{"compound": "Gd3Te2Se", "space_group": "P-3m1", "method": "r²SCAN", "remark": "not the ground state", "total magnetic moment per atom [μB/atom]": 3.59}
{"compound": "FeCd2", "space_group": "Cmcm", "system": "on the lattice of FeZn2", "method": "PBEsol", "total magnetic moment per atom [μB/atom]": 0.67}
{"compound": "Sr2RuAlO6", "space_group": "Fm-3m", "system": "+0.5% biaxial strain in the (001) plane", "method": "r²SCAN", "remark": "not the ground state", "total magnetic moment per atom [μB/atom]": 0.30}
{"compound": "MgVO3", "space_group": "Cmcm", "system": "+1.6% biaxial strain in the (100) plane", "method": "PBEsol+U", "total magnetic moment per atom [μB/atom]": 0.20}
{"compound": "CrAu2Pd", "space_group": "P4/mmm", "method": "HSE06", "total magnetic moment per atom [μB/atom]": 1.10}
{"compound": "τ-MnAl", "space_group": "P4/mmm", "system": "-2.4% biaxial strain in the (110) plane, other dimensions held", "method": "r2SCAN+SOC", "total magnetic moment per atom [μB/atom]": 1.30}
{"compound": "NiAgTe", "space_group": "F-43m", "system": "on the lattice of NiCuTe", "method": "PBEsol", "total magnetic moment per atom [μB/atom]": 0.00}
{"compound": "LaMnSi", "space_group": "P4/nmm", "method": "r2SCAN+D3(BJ)+SOC", "total magnetic moment per atom [μB/atom]": 0.65, "experimental value": "saturation moment per atom = 0.08 μB (PbFCl type)"}
{"compound": "Ba2MnTeO6", "space_group": "Fm-3m", "system": "+0.75% biaxial strain in the (001) plane", "method": "PBE0", "remark": "not the ground state", "total magnetic moment per atom [μB/atom]": 0.50}
{"compound": "Lu2MnCo2", "space_group": "Immm", "method": "PBEsol", "total magnetic moment per atom [μB/atom]": 0.51}
{"compound": "L12 CrPd3", "system": "-1.5% uniaxial strain along [001]", "method": "r²SCAN", "total magnetic moment per atom [μB/atom]": 0.00}
{"compound": "CoC2N2S2", "space_group": "C2/m", "system": "at 2 GPa", "method": "PBEsol+SOC", "total magnetic moment per atom [μB/atom]": 0.14}
{"compound": "NiWO4", "space_group": "P2/c", "system": "+1.5% biaxial strain in the (010) plane", "method": "optB88-vdW", "remark": "not the ground state", "total magnetic moment per atom [μB/atom]": 0.33}
{"compound": "NbWMoO9", "space_group": "P3m1", "method": "r²SCAN", "remark": "doubtful", "total magnetic moment per atom [μB/atom]": 0.08}
{"compound": "Mn3Mo", "space_group": "Immm", "system": "-0.8% biaxial strain in the (001) plane", "method": "optB86b-vdW", "total magnetic moment per atom [μB/atom]": 0.80}
{"compound": "NaLiNi2O4", "space_group": "P-1", "method": "HSE06", "total magnetic moment per atom [μB/atom]": 0.25}